First-principles data

Compound & Space group & Case & Method & Remark & Result \\
\hline
tetragonal Mn$_2$GeSe$_4$ (101) surface & I$\bar{4}$2m, No. 121 & slab thickness = 15.2 Å & r2SCAN & not the ground state & E$_{vac}$ − E$_{CBM}$ 4.9 eV \\
cubic Ta$_4$AlS$_8$ & F$\bar{4}$3m, No. 216 & - & PBEsol & - & electronic density of states near the Fermi level (within about 0.4 eV) 0.428 states/eV per atom \\
BaSr3Zn2 & C2/m & neutral Sr vacancy (site 3 of 3), 36-atom cell & r2SCAN & - & mean outward displacement of first-shell atoms from the defect site -0.025 Å; largest displacement of a host atom 0.254 Å \\
V2CGe & R3m & neutral C vacancy, 28-atom cell & HSE06 & - & electronic density of states near the Fermi level (within about 0.4 eV) 0.392 states/eV per atom \\
tetragonal Tl$_2$TeCl$_4$I$_2$ & I4/m, No. 87 & - & r2SCAN & - & atomic volume 34 Å^3/atom \\
IrNiCu5 & Cm & - & HISS & - & atomic volume 12 Å^3/atom \\
layered LiMoO$_2$ (10$\bar{1}$0) surface & R$\bar{3}$m, No. 166 & slab thickness = 4.8 Å & HSE06 & - & electron work function 3.6 eV \\
BiNbO4 & C2/c & (010) surface, 5.6 Å film & LDA & - & IP 7.9 eV \\
calcium dichloride & - & slab cut parallel to the (101) plane, ca. 14 Å thick, outermost chlorine exchanged for fluorine & HSE06 & - & theoretical lowest direct bandgap 5.937 eV \\
tetragonal Pt$_8$Te (001) surface & I4/mmm, No. 139 & slab thickness = 4.0 Å & r2SCAN & - & mean NN distance 2.670 Å; film thickness (nucleus to nucleus) 2.341 Å; min. internuclear distance 2.641 Å \\
hexagonal Sc$_3$Ru$_3$Ge$_2$Si (10$\bar{1}$0) surface & P$\bar{6}$2m, No. 189 & slab thickness = 12.0 Å & PBEsol & - & γ$_{surf}$ 2.1 J/m² \\
triclinic ScZr$_4$N & P$\bar{1}$, No. 2 & neutral H$_{\mathrm{i}}$, 36-site supercell & r2SCAN & - & largest displacement of a host atom 0.054 Å \\